Calculated properties

Formula & Symmetry & System & Theory & Remark & Result \\
\hline
RuO(acac) adsorbed on Ru(10-15) & - & acac: acetylacetonate & rev-vdW-DF2 & - & shortest bond from adsorbate Ru to surface Ru 2.49 Å; shortest bond from adsorbate C to surface Ru 2.26 Å; shortest bond from adsorbate O to surface Ru 1.97 Å; longest C-C bond length within the adsorbate 1.51 Å; longest Ru-O bond length within the adsorbate 2.05 Å; longest C-O bond length within the adsorbate 1.34 Å \\
the Σ3 (11-1)/(-1-15)[1-10] asymmetric tilt grain boundary in fcc Au & - & - & r2SCAN meta-GGA & a lower structure may exist & shortest Au-Au distance 2.76 Å \\
SiO$_{2}$ on (110)-oriented Si & - & Si dangling bond (backed by two O and one Si) (charge 0; spin moment 1 μB; 1.4 Å into the amorphous SiO2 from the interface; nearest its centre are Si at 0.0 Å, O at 1.6 Å and O at 1.6 Å) in a stack & PBEsol on HSE06 geometries & atoms' shifts narrowly missed their lab check; one small model of the interface & initial-state Si 2p binding-energy shift caused by the defect (one atom 0.0 Å from the defect's centre) 0.25 eV; initial-state O 1s binding-energy shift caused by the defect (mean over 2 atoms 1.6 Å from the defect's centre) 0.17 eV; initial-state Si 2p binding-energy shift caused by the defect (one atom 2.3 Å from the defect's centre) 0.12 eV; initial-state Si 2p binding-energy shift caused by the defect (mean over 2 atoms 3.1 Å from the defect's centre) 0.06 eV; initial-state O 1s binding-energy shift caused by the defect (mean over 3 atoms 3.6 Å from the defect's centre) 0.03 eV; initial-state Si 2p binding-energy shift caused by the defect (mean over 2 atoms 3.6 Å from the defect's centre) 0.01 eV \\
silicon carbide (SiC) & P6$_{3}$mc, no. 186 & (0001) cleavage, 4H structure, cleavage across a 1.89 Å interplanar gap, exposing silicon on one face and carbon on the other & r2SCAN meta-GGA & - & traction (at a rigid opening of 0.15 Å) 35.1 GPa; traction (at a rigid opening of 0.3 Å) 51.1 GPa; traction (at a rigid opening of 0.45 Å) 56.8 GPa; traction (at a rigid opening of 0.52 Å) 57.3 GPa; traction (at a rigid opening of 0.6 Å) 56.9 GPa; traction (at a rigid opening of 0.8 Å) 52.8 GPa \\
Mo & Im-3m & free-standing 2.37 nm thick (100) film, 15 atomic layers, 300 K, current along [011] & PBEsol + non-self-consistent spin-orbit coupling on rescaled r2SCAN geometries & not checked against measurements & ballistic conductance per width 24.5 G₀/nm; ballistic conductance per cross-sectional area 0.810 ×10¹⁵ S/m²; ratio to the bulk's ballistic conductance per area 0.662; ratio to the bulk's conductivity (at the same constant relaxation time) 0.399 \\
Si-alloyed polar Pca2₁ ZrO$_{2}$ with Si on 6.25% of cation sites & - & lattice-matched to the polar phase's (001) plane under -2% biaxial strain, own minimum-energy orientation, cation disorder from a single Zr$_{30}$Si$_{2}$O$_{64}$ SQS & r2SCAN+rVV10 & - & effective coordination number of Si 4.9; mean bond length of Si 1.765 Å; effective coordination number of Zr 6.6; mean bond length of Zr 2.125 Å; effective coordination number of O 3.1; mean bond length of O 2.080 Å \\
beryllium–strontium neutral-atom pair in isolation & - & lowest-lying state found, unrestricted orbitals & scalar-relativistic r2SCAN & - & net number of unpaired spins (0.1 Å apart) 4; net number of unpaired spins (0.125 Å apart) 4; net number of unpaired spins (0.15 Å apart) 4; net number of unpaired spins (0.2 Å apart) 4; net number of unpaired spins (0.25 Å apart) 4; net number of unpaired spins (0.3 Å apart) 4 \\
3-atom aluminum cluster on an unsupported MoS$_{2}$ monolayer with one out of 16 upper-layer S atoms missing & - & most favorable adsorption geometry found, cluster unreacted with the surface & GGA-PBEsol & the same calculation in r2SCAN+rVV10 missed its lab check; each separated part has a vacancy of its own; a much lower form may have been missed; a cluster changed between flat and heaped in this method; the flat form isn't level & binding energy per atom against isolated adatoms (positive if bound) 0.17 eV; energy to detach one atom as an isolated adatom -0.09 eV \\